Calculated properties

[HSE] monoclinic HfO2 (#14), Sc_Hf-H_i associate, spin state with total moment 1 μB for defect charge +1 and 0 μB for defect charge 0 (remark: such energies were too low in their lab check): vertical emission energy if radiative (electron capture at charge +1) = 4.11 eV
[r2SCAN-D4//ωB97X-D3(BJ)] FeBr2 → FeBr + Br (gas phase) (remark: not checked against measurements; a ground state's spin is unsure): bond dissociation energy at 0 K = 4.15 eV
[r2SCAN + Boltzmann transport with a constant mean free path] CuZrGe (#62), r2SCAN-relaxed structure, b < a < c (remark: this method missed its lab check): apparent carrier density from the size of the mean Hall coefficient at 295 K = 2.37 ×10²² cm⁻³, Hall mobility at 295 K per nm of mean free path = 1.32 cm²/(V s)
[transition-state theory on rev-vdW-DF2//r2SCAN+rVV10] clean Ru(0001), reaction [C2H3O2]* + HfCp2Cl2 → Cl* + [C2H3O2]Hf(C5H5)2Cl* (HfCp2Cl2 = dichlorobis(cyclopentadienyl)hafnium) at a full inhibitor layer of acetic acid (bound by AcOH → C2H3O2* + ½ H2; 7.6 per nm²), supercell area 1.57 nm², p_gas = 10 Pa (remark: not checked against measurements; from a constrained structure, not a true saddle; the final products' energy is unknown; with estimated vibrations): log10 of the net rate per site in s⁻¹, ignoring competing reactions (150 °C) = -44.6, log10 of the net rate per site in s⁻¹, ignoring competing reactions (250 °C) = -36.6, log10 of the net rate per site in s⁻¹, ignoring competing reactions (350 °C) = -31.0
[r²SCAN] Ta segregated to the coincidence interface between Ru(0001) and Si-terminated 3C-SiC(111), on the most loosely packed Ru site, 0.76 nm²/solute, 4:3 matched surface cells, rotated 30°, SiC strained by 1.4%/1.4% (remark: not checked against measurements; an idealized interface, with no sites tried inside the SiC): segregation energy from a substitutional site in bulk Ru (negative if bound) = -0.90 eV
[LAK on r2SCAN geometries] amorphous In-Ga-Zn oxide (In:Ga:Zn = 2:1:1), O atom (bonded to 3 In and 1 Ga; 3.51 Å from the defect) at interstitial H (charge -1; as a hydroxyl; nearest metals Ga at 2.5 Å, Ga at 2.6 Å, In at 2.8 Å, Ga at 3.1 Å and Ga at 3.1 Å) (remark: such values missed their lab check; a learned potential made the glass; it may ionize in a larger cell; metals trap two of the electrons, and in HSE06 such forms are almost never as stable as charge +1; includes a lasting rearrangement of the glass): quadrupole coupling C_Q of ¹⁷O = 2.99 MHz
[HSE06 on r2SCAN geometries] amorphous In-Ga-Zn oxide (In:Ga:Zn = 4:2:3), O atom (bonded to 1 In, 2 Ga and 1 Zn; 3.94 Å from the defect) at interstitial H (charge +1; as a hydroxyl; nearest metals In at 2.7 Å, Ga at 2.7 Å, In at 2.8 Å, In at 2.8 Å and Ga at 3.2 Å) (remark: such values missed their lab check; a learned potential made the glass): quadrupole coupling C_Q of ¹⁷O = 3.35 MHz
[r2SCAN on r2SCAN+rVV10 geometries] bare Si(100) p(2×2) surface with tilted dimers, O atom (in CHO2; bonded to C, and to Si of the surface) of reacted HCOOH (split into CHO2 (on Si) and H (on Si)), adsorbed at an areal density of 0.85/nm² (remark: other products may be lower): Bader charge of O (ground state) = -1.39 e, Bader charge of O (with the core hole, counting its charge) = -0.81 e, adsorbate's gain of Bader electrons with the core hole (which overstates the charge transfer) = 0.20
[PBE0-D3(BJ)/SMD//B3LYP-D4] H2SO4 attack on a Si(OSiH3)2F-OSiH3 cluster representing SiO2 with Si–O bond rupture in aqueous medium, 3 extra explicit H2O, [preassociated etchant] = 1 M, associative mechanism (remark: this method missed its lab check): Gibbs energy of the reactant complex relative to the separated reactants (25 °C) = 35.3 kJ/mol, Gibbs energy of the first transition state relative to the separated reactants (Si-O forms, 25 °C) = 69.8 kJ/mol, Gibbs energy of the first intermediate relative to the separated reactants (adduct, 25 °C) = 65.5 kJ/mol, Gibbs energy of the second intermediate relative to the separated reactants (adduct, 25 °C) = 78.3 kJ/mol, Gibbs energy of the product complex relative to the separated reactants (25 °C) = 44.3 kJ/mol
[DD-r2SCAN] beta-Si3N4, Bi_Si, spin state with total moment 0 μB for defect charge -1 and 1 μB for defect charge -2 (remark: it has rearranged away from the named sites): mass-weighted displacement ΔQ between the charge states (-1/-2) = 3.09 amu^½ Å, largest displacement of an atom between the charge states (-1/-2) = 0.19 Å
[r2SCAN+rVV10//rev-vdW-DF2] AlClF2 adsorbed on Al/Ir-terminated IrAl(110) (remark: the same calculation in rev-vdW-DF2 missed its lab check on binding energies): harmonic free energy of adsorption at 10 Pa (200 °C) = -1.12 eV, harmonic free energy of adsorption at 10 Pa (300 °C) = -0.85 eV, harmonic free energy of adsorption at 10 Pa (400 °C) = -0.59 eV
[r2SCAN-D4//ωB97X-D3(BJ)] gas-phase dissociative electron attachment e⁻ + SnCpMe3 → SnCpMe2⁻ (rearranged) + CH3 (remark: not checked against measurements): thermochemical threshold energy at 0 K = 0.57 eV
[RPBE ΔSCF on r2SCAN+rVV10 geometries] bare Cu(111), Cl atom (bonded to 3 Cu of the surface) of reacted SiMe2Cl2 (split into C2H6ClSi (on Cu) and Cl (on Cu)), coverage 1.14 per nm² (remark: not checked against measurements; other products may be lower): core-level Cl 2p3/2 binding-energy shift (relative to Cl bonded to Si in gaseous SiMe2Cl2, after adding the adsorbate-free surface's work function) = -2.71 eV
[B2GP-PLYP-D3(BJ)//ωB97X-D3(BJ)] gaseous MoCl4(NEt2)⁺, singlet, cation of: tetrachloro(diethylamido)molybdenum (remark: the ion is at best metastable): electronic energy of the triplet relative to the singlet = 0.93 eV
[r²SCAN] Mo5Si3 (#140), exchange of a host Si atom with a neighboring Si vacancy, 8h → 4a diffusion path between silicon sites 3.79 Å apart, hop vector (-0.17, -0.33, 0.25) in lattice coordinates (remark: not checked against measurements): energy barrier = 5.72 eV, energy barrier of the reverse jump = 5.13 eV
[scalar-relativistic r2SCAN] an isolated pair of neutral Hg and Tl atoms, lowest electronic state found, positive if the Tl end is positive: dipole moment (0.45 Å apart) = -0.15 D, dipole moment (0.5 Å apart) = 0.26 D, dipole moment (0.6 Å apart) = 0.49 D, dipole moment (0.7 Å apart) = 0.48 D, dipole moment (0.8 Å apart) = 0.51 D, dipole moment (0.9 Å apart) = 0.52 D
[rev-vdW-DF2//r2SCAN+rVV10] α-cristobalite SiO2(101) with 4.9 single silanols per nm², reaction O-WF5* + AlHMe2 → O-WHF4* + AlMe2F (ligand swap with a co-reactant; following O-H* + WF6 → O-WF5* + HF; the grafted W is bonded to one O of the surface), 1.63 nm² cell (remark: not checked against measurements): activation barrier (from the adsorbed state) = 0.63 eV, transition-state energy (relative to the separated reactants) = -0.58 eV, reverse barrier (from the adsorbed products) = 1.04 eV, overall barrier (largest rise from any state to a later one, desorption included) = 1.32 eV
[PW6B95-D3(BJ)//ωB97X-D3(BJ)] reactant complex of the gas-phase protolysis Si(CH3)3(N(CH3)2) + HCOOH → Si(CH3)3(OCHO) + HN(CH3)2, spin-zero state (remark: not checked against measurements): enthalpy at 298 K relative to the separated reactants = -44.2 kJ/mol
[RPBE//rev-vdW-DF2] H-transfer step from adsorbed CCHCHCHCHC to the Rh(111) surface, CCHCHCHCHC* → CCHCHCCHC* + H* (remark: not checked against measurements): reaction energy (each species adsorbed separately) = 0.29 eV
[r2SCAN on r2SCAN+rVV10 geometries] pristine RuAl(110), Ru atom (bonded to 7 C, and to 2 Al and 2 Ru of the surface) of intact adsorbed Ru(EtCp)2, adsorbed at an areal density of 1.00/nm² (remark: partly dissociated, with a bond stretched by over 18%; at best metastable, as a reacted form is lower): Bader charge of Ru (ground state) = -0.10 e, Bader charge of Ru (with the core hole, counting its charge) = -0.31 e, adsorbate's gain of Bader electrons with the core hole (which overstates the charge transfer) = 0.96
[ωB97X-D3(BJ)] gaseous TiO(OH)2⁺, doublet, cation of: dihydroxooxotitanium: shortest Ti-O distance (center to ligand) = 1.720 Å, longest Ti-O distance (center to ligand) = 1.781 Å, smallest O-Ti-O angle = 109 degrees, largest O-Ti-O angle = 123 degrees
[B2GP-PLYP-D3(BJ)//ωB97X-D3(BJ)] the gas-phase dissociative ionization e⁻ + Mo(SiH3)F5 → Mo(SiH3)F4 + F⁺ + 2 e⁻ (remark: not checked against measurements): thermochemical threshold energy at 0 K = 20.87 eV
[scalar-relativistic MP2] isolated neutral Tc–Pb diatomic system, unrestricted formalism, lowest electronic state obtained (remark: less sure, as one determinant describes the pair poorly; unlike r2SCAN's): net number of unpaired spins (2 Å apart) = 1
[r²SCAN] MoSi2 (#139), Ir_Mo: relaxation volume (225-site supercell) = -0.9 Å³, distance from the defect atom to the nearest Si atom = 2.65 Å, Bader charge of the Ir defect atom = -1.29 e
[LDA] polar orthorhombic (Pca21) ZrO2 with Lu on 3.12% of the cation sites and Ta on 3.12% of the cation sites, stress-free, one SQS (Zr30LuTaO64), homogeneous switching, polar layers become spacers and spacers become polar (remark: not checked against measurements): energy of the reversed state relative to the start, with the dopants left in place = -0.1 meV per formula unit, spontaneous polarization (half the charge switched along c) = 56.4 μC/cm²
[r²SCAN] the (221) twin boundary in MnP-type NiSi (remark: not checked against measurements; a lower structure may exist): work of separation to the crystal's plain, relaxed faces = 2.74 J/m²
[PBEsol ΔSCF on r2SCAN+rVV10 geometries] bare, unpassivated (0001) surface of the α polymorph of Al2O3, Zr atom (bonded to 4 Cl, and to 3 O of the surface) of intact adsorbed ZrCl4, adsorbed at an areal density of 0.73/nm² (remark: not checked against measurements; less sure, as electrons probably drifted into a level that the hole pulls down; less sure for a transition metal in a compound): core-level Zr 3d5/2 binding-energy shift (relative to Zr bonded to 4 Cl in gaseous ZrCl4) = -1.42 eV
[optB88-vdW//r2SCAN+rVV10] pristine TiN(100), reaction [C4H9O3P]H* + Ru(EtCp)2 → [C4H9O3P]Ru(EtCp)* + EtCpH (Ru(EtCp)2 = bis(ethylcyclopentadienyl)ruthenium) at a full inhibitor layer of butylphosphonic acid (bound by BuPO3H2 → PC4H10O3* + ½ H2; 5.6 per nm²), less one molecule per cell,, A = 1.78 nm² per cell (remark: not checked against measurements; from a constrained structure, not a true saddle): transition-state energy (relative to the separated reactants) = 5.96 eV, activation barrier (from the adsorbed state) = 6.76 eV
[r²SCAN] InGaZnO4 in a low-density amorphous state at 4.75 g/cm³, interstitial H (charge 0; as H on metal; nearest metals Zn at 1.8 Å, Zn at 1.8 Å, In at 2.7 Å, Ga at 2.9 Å and In at 3.1 Å) (remark: not checked against measurements; a learned potential made the glass; the structure isn't a minimum in HSE06; this form is never the stable one in HSE06): standard deviation of the whole ESR pattern from In, Ga and H hyperfine splittings = 14.9 mT, standard deviation of the whole ESR pattern from In, Ga and H hyperfine splittings (without the nucleus that adds most) = 7.1 mT, participation ratio of the spin (as a share of a cell of about 170 atoms) = 0.048
[r2SCAN with HSE06 band edges] ceria (CeO2) (Fm-3m), interstitial W, with the pure elements as reservoirs (remark: a lower state may be missing; an unsure finite-size correction; not checked against measurements): formation energy with Fermi level in mid gap = -0.70 eV, most stable charge with Fermi level in mid gap = 4 e
[optB88-vdW on rev-vdW-DF2 geometries] clean Co(0001), ordered monolayer of the alkyne C10H18 (R-C≡CH → RCC* + ½ H2, R = octyl), 3.81 molecules per square nanometre, with 1 in the computational cell (remark: not checked against measurements): reaction energy per molecule (from the uncoated surface and the gas, negative if favourable) = -2.71 eV
[RPBE//r2SCAN+rVV10] clean Si(001)-2×1, with its top layer of Sb, reaction N (adatom) + Sb (top layer) → N (top layer) + Sb (adatom) (an adatom's exchange into the top layer), 2.36 nm² cell (remark: not checked against measurements): activation barrier (from an intermediate) = 0.43 eV, reverse barrier = 2.41 eV